{"compound": "amorphous indium gallium zinc oxide with an atomic ratio of In:Ga:Zn = 1:3:2", "system": "36 Ga atoms, defect-free, quenched sample 8", "method": "r2SCAN meta-GGA", "remark": "not checked against measurements; a learned potential made the glass", "standard deviation of the initial-state Ga 1s core-level shift across atoms [eV]": 0.22, "minimum initial-state Ga 1s binding energy shift relative to the mean [eV]": -0.32, "highest initial-state Ga 1s binding energy minus the mean for the same atoms [eV]": 0.61}